Within r²SCAN+rVV10, trigonal SnS₂ (P3̄m1) (1T polytype, uniaxial tension along [101̄0], all other stress components relaxed) (remark: past the first instability in r2SCAN+rVV10) is found to have a d(Sn–S) of the most stretched bond at tensile strain ε = 15% of 2.867 Å, a d(Sn–S) of the most stretched bond at tensile strain ε = 17.5% of 2.933 Å, a d(Sn–S) of the most stretched bond at tensile strain ε = 18.8% of 2.967 Å and a d(Sn–S) of the most stretched bond at tensile strain ε = 20% of 3.004 Å.